First-principles data

At the r2SCAN+rVV10 level, the band of the torsion of OH bonded to Si (one mode per cell) at the reacting site before the step O-MoCl4* + BEt3 → O-MoEtCl3* + BEt2Cl (earlier: MoCl5 binds at O-H and loses Cl as HCl) on α-cristobalite SiO<sub>2</sub>(101) surface with 4.9 single silanol groups per nm² (simulation cell of 1.6 nm²) (remark: not checked against measurements) shows an I<sub>IR</sub> per cell (E ⊥ surface) of 2.3 km/mol.

At the GGA-PBEsol level, the band of the antisymmetric Ge-H stretch of GeH2 bonded to two Ge (mixed with the antisymmetric Ge-H stretch of GeH2 bonded to Ge; one mode per cell) at the reacting site after the step Ge2H6(g) → Ge2H5* + H* (at the two atoms of one dimer (bare Si and bare Ge)) on clean (2 × 1) Si(001) surface (simulation cell of 2.4 nm²) (remark: not checked against measurements; the product may have lower forms) shows an I<sub>IR</sub> per cell (E ⊥ surface) of 21 km/mol.

According to GGA-PBEsol, the band of the symmetric N-H stretch of weakly hydrogen-bonded NH2 bonded to Si (one mode per cell) at the reacting site after the step N-H* + N-HfCl3* → (N)2HfCl2* + HCl (earlier: HfCl4 binds at N-H and loses Cl as HCl) on β-Si<sub>3</sub>N<sub>4</sub>(0001) surface terminated with 6.0 NH<sub>2</sub> and 6.0 NH per nm² (simulation cell of 1.5 nm²) (remark: not checked against measurements; another conformer than in r2SCAN+rVV10; the product may have lower forms) has an I<sub>IR</sub> per cell (E ⊥ surface) of 1.4 km/mol.

According to GGA-PBEsol, the band of the twist of CH2 bonded to C and N (mixed with the rock of CH3 bonded to C; the lower in wavenumber of 2 such; one mode per cell) at the reacting site before the step O-SiH2(NEt2)* + H2O → O-SiH2(OH)* + HNEt2 (earlier: SiH2(NEt2)2 binds at O-H and loses NEt2 as HNEt2) on amorphous InGaZnO<sub>4</sub> surface model (OH coverage = 6.9 nm⁻²) (simulation cell of 1.2 nm²) (remark: not checked against measurements; one small patch, and a learned potential made the glass; rough, from few k-points) has an infrared band strength per cell, summed over the two in-plane axes of 7.5 km/mol.

At the rev-vdW-DF2 level, the band of the W-O stretch of O bonded to Hf and three W (the 2nd highest in wavenumber of 3 such; one mode per cell) at the reacting site after the step HfCl4 → HfCl3* + Cl* on W(110)-(2×1)-O surface, 0.5 ML O in threefold hollows (simulation cell of 1.1 nm²) (remark: not checked against measurements; the product may have lower forms) shows an I<sub>IR</sub> per cell (E ⊥ surface) of 1.1 km/mol.